Simulation summary

| crystal | space group | system | measured | theory | remark | result |
|---|---|---|---|---|---|---|
| B2 MnPd | Pm-3m | biaxial ε∥ = +1%, (110) plane | unstrained MnPd (P4/mmm): ordered moment 4.4 μB (for Mn, neutron diffraction) | HISS | not the ground state | mean density of states in a window of roughly ±0.2 eV centred on EF 0.316 states/eV per atom; spin polarisation near the Fermi level -14.05 %; highest spin moment of any atom 4.561 Bohr magnetons; E_strain -1.525 meV atom⁻¹; mean biaxial stress (tension positive) 0.969 GPa |
| Rb2GeAs2 | Ibam | - | - | hybrid DFT (HSE06) | - | calculated band gap Eg 1.5 eV |
| Au2HgSiS3Te | Cm | biaxial ε∥ = +2.25%, (001) plane | - | hybrid DFT (HSE06) | - | calculated lowest direct band-gap energy E_dir 1.073 eV; E_strain 3.114 meV atom⁻¹; mean biaxial stress (tension positive) 0.788 GPa |
| BiSbAs2 | R3m | uniaxial strain ε = -0.5% along [1-100] | - | r²SCAN+D3(BJ) | doubtful | average vF 4.974 10⁵ m/s |
| PbSn4SeTe4 | I4mm | - | - | PET-OMat-S (machine-learned potential) | without LO-TO splitting | highest Γ-point phonon frequency 138 cm⁻¹ |
| Cu2ZnSiSe2Te2 | Fmm2 | - | - | PBEsol+U | - | V/N 23 Å3/atom |
| Zr2NiP | Amm2 | - | - | hybrid DFT (HSE06) | - | mean density of states in a window of roughly ±0.2 eV centred on EF 0.507 states/eV per atom; average vF 3.949 10⁵ m/s |
| ordered Ru2ZnSn0.5Ge0.5 | P4/mmm | - | - | r²SCAN+D3(BJ)-ATM | - | mean density of states in a window of roughly ±0.2 eV centred on EF 0.950 states/eV per atom |